Computed values

HSE06 predicts that substitutional O on the Se site in cristobalite-like GeSe2 in I-42d (with the pure elements as reservoirs) (remark: not checked against measurements) has a formation energy with the Fermi level at midgap of -1.62 eV, an equilibrium charge state for a mid-gap Fermi level of 0.00 e, a formation energy (charge 0, Fermi level at VBM) of -1.62 eV and a formation energy (charge -2, Fermi level at VBM) of 2.94 eV.
HSE06 predicts that substitutional Na on the Ga site in cubic GaAs (with the pure elements as reservoirs) (remark: not checked against measurements) has a formation energy with the Fermi level at midgap of 2.44 eV, an equilibrium charge state for a mid-gap Fermi level of -1 e, a formation energy (charge 0, Fermi level at VBM) of 2.82 eV, a formation energy (charge -1, Fermi level at VBM) of 3.11 eV and a formation energy (charge -2, Fermi level at VBM) of 3.81 eV.
rev-vdW-DF2 with HSE06 band edges predicts that interstitial Al in B4C in Cm (with the pure elements as reservoirs) (remark: a lower state may be missing; not checked against measurements) has a formation energy with the Fermi level at midgap of 5.56 eV and an equilibrium charge state for a mid-gap Fermi level of 1 e.
rev-vdW-DF2 with HSE06 band edges predicts that substitutional Hf on the Y site in yttrium aluminum nitride (YAl3N4) in Cm (an ordered alloy, with the pure elements as reservoirs) (remark: not checked against measurements) has a formation energy with the Fermi level at midgap of -1.40 eV and an equilibrium charge state for a mid-gap Fermi level of 1 e.
r2SCAN+rVV10 with HSE06 band edges gives Ni on Ge's site in α-GeTe in R3m (with the pure elements as reservoirs) (remark: not checked against measurements) a formation energy with the Fermi level at midgap of 0.20 eV and an equilibrium charge state for a mid-gap Fermi level of -2 e.
HSE06 gives interstitial Fe in cubic BP (with the pure elements as reservoirs) (remark: a lower state may be missing; a hybrid suits this metal reservoir poorly; not checked against measurements) a formation energy with the Fermi level at midgap of 3.45 eV, an equilibrium charge state for a mid-gap Fermi level of 0.00 e, a formation energy (charge +1, Fermi level at VBM) of 2.84 eV and a formation energy (charge 0, Fermi level at VBM) of 3.45 eV.
HSE06 gives substitutional Zr on the Al site in YAG (Al5Y3O12) in Ia-3d (on the 16a site with 6 O neighbours at a mean 1.92 Å, with the pure elements as reservoirs) (remark: a lower state may be missing; a hybrid suits this metal reservoir poorly; not checked against measurements) a formation energy with the Fermi level at midgap of -1.22 eV, an equilibrium charge state for a mid-gap Fermi level of 1 e, a formation energy (charge +1, Fermi level at VBM) of -4.36 eV, a formation energy (charge 0, Fermi level at VBM) of 1.48 eV and a formation energy (charge -1, Fermi level at VBM) of 7.49 eV.
HSE06 gives substitutional Cl on the C site in 3C-SiC in F-43m (with the pure elements as reservoirs) (remark: not checked against measurements) a formation energy with the Fermi level at midgap of 3.48 eV, an equilibrium charge state for a mid-gap Fermi level of 3 e, a formation energy (charge +3, Fermi level at VBM) of 0.14 eV, a formation energy (charge +2, Fermi level at VBM) of 1.53 eV and a formation energy (charge +1, Fermi level at VBM) of 3.26 eV.
r2SCAN with HSE06 band edges predicts that Ce on Hf's site in HfO2 in Pca21 (with the pure elements as reservoirs) (remark: not checked against measurements) has a formation energy with the Fermi level at midgap of 0.95 eV and an equilibrium charge state for a mid-gap Fermi level of 0.00 e.
r2SCAN+rVV10 with HSE06 band edges predicts that substitutional As on the Se site in alpha-GeSe (with the pure elements as reservoirs) (remark: not checked against measurements) has a formation energy with the Fermi level at midgap of 0.93 eV and an equilibrium charge state for a mid-gap Fermi level of -1 e.
r2SCAN with HSE06 band edges gives substitutional Ga on the Zn site in wurtzite ZnO in P6_3mc (with the pure elements as reservoirs) (remark: not checked against measurements) a formation energy with the Fermi level at midgap of -1.80 eV and an equilibrium charge state for a mid-gap Fermi level of 1 e.
r2SCAN with HSE06 band edges predicts that substitutional S on the O site in rock salt MgO (with the pure elements as reservoirs) (remark: not checked against measurements) has a formation energy with the Fermi level at midgap of 5.49 eV and an equilibrium charge state for a mid-gap Fermi level of 0.00 e.
rev-vdW-DF2 with HSE06 band edges predicts that substitutional Pb on the Ga site in α-GaN (with the pure elements as reservoirs) (remark: not checked against measurements) has a formation energy with the Fermi level at midgap of 3.67 eV and an equilibrium charge state for a mid-gap Fermi level of 1 e.
r2SCAN+rVV10 with HSE06 band edges gives interstitial Si in 2H-MoTe2 in P63/mmc (with the pure elements as reservoirs) (remark: a lower state may be missing; not checked against measurements) a formation energy with the Fermi level at midgap of 1.14 eV and an equilibrium charge state for a mid-gap Fermi level of 0.00 e.
r2SCAN with HSE06 band edges gives substitutional Mg on the Nb site in rhombohedral NbLiO3 in R3c (in the growth that favours it most, with chemical potentials relative to the elements of -4.92 eV for Mg and -7.72 eV for Nb) (remark: not checked against measurements) a formation energy with the Fermi level at midgap of 2.00 eV.
HSE06 gives interstitial B in diamond cubic Si in Fd-3m (with the pure elements as reservoirs) (remark: a lower state may be missing; the guest may have taken a host atom's site; not checked against measurements) a formation energy with the Fermi level at midgap of 3.62 eV, an equilibrium charge state for a mid-gap Fermi level of 1 e and a formation energy (charge +1, Fermi level at VBM) of 3.05 eV.
r2SCAN with HSE06 band edges gives substitutional Ca on the Ta site in B-Ta2O5 (with the pure elements as reservoirs) (remark: not checked against measurements) a formation energy with the Fermi level at midgap of 4.40 eV and an equilibrium charge state for a mid-gap Fermi level of -3 e.
r2SCAN with HSE06 band edges gives Ge on Si's site in beta-Si3N4 in P63/m (with the pure elements as reservoirs) (remark: not checked against measurements) a formation energy with the Fermi level at midgap of 2.71 eV and an equilibrium charge state for a mid-gap Fermi level of 0.00 e.
HSE06 predicts that P on Si's site in Si2CN4 in Aea2 (with the pure elements as reservoirs) (remark: not checked against measurements) has a formation energy with the Fermi level at midgap of 2.80 eV, an equilibrium charge state for a mid-gap Fermi level of 1 e, a formation energy (charge +1, Fermi level at VBM) of -0.11 eV and a formation energy (charge -1, Fermi level at VBM) of 7.47 eV.
r2SCAN+rVV10 with HSE06 band edges predicts that interstitial P in 2H-WSe2 in P6_3/mmc (with the pure elements as reservoirs) (remark: a lower state may be missing; not checked against measurements) has a formation energy with the Fermi level at midgap of 2.57 eV and an equilibrium charge state for a mid-gap Fermi level of -1 e.
rev-vdW-DF2 with HSE06 band edges gives substitutional S on the F site in rhombohedral YOF in R-3m (with the pure elements as reservoirs) (remark: not checked against measurements) a formation energy with the Fermi level at midgap of 6.16 eV and an equilibrium charge state for a mid-gap Fermi level of -1 e.
r2SCAN with HSE06 band edges gives interstitial Pt in zinc blende GeSi in F-43m (with the pure elements as reservoirs) (remark: a lower state may be missing; not checked against measurements) a formation energy with the Fermi level at midgap of 1.45 eV and an equilibrium charge state for a mid-gap Fermi level of 0.00 e.
HSE06 gives interstitial Mg in c-In2O3 (with the pure elements as reservoirs) (remark: a lower state may be missing; not checked against measurements) a formation energy with the Fermi level at midgap of -2.97 eV, an equilibrium charge state for a mid-gap Fermi level of 2 e and a formation energy (charge +2, Fermi level at VBM) of -5.58 eV.
rev-vdW-DF2 with HSE06 band edges predicts that interstitial O in zinc-blende InP in F-43m (with the pure elements as reservoirs) (remark: a lower state may be missing; not checked against measurements) has a formation energy with the Fermi level at midgap of -1.24 eV and an equilibrium charge state for a mid-gap Fermi level of 0.00 e.